Calculated properties

zincblende gallium arsenide, N substitutional on As complexed with a H interstitial defect (N_As–H_i), charge 0, spin 1/2, about C3v symmetry, nucleus: As with 4 Ga at 2.45 to 2.48 Å, 8.4 Å from the atom with the most spin, mean of 6 alike | r²SCAN on HSE06 geometries (remark: the isotropic part lacks core polarization; in a test radical the isotropic part was over 25% off the all-electron value) | isotropic ⁷⁵As hyperfine coupling a 4.29 MHz | axial ⁷⁵As hyperfine coupling b (A∥ = a + 2b) 0.35 MHz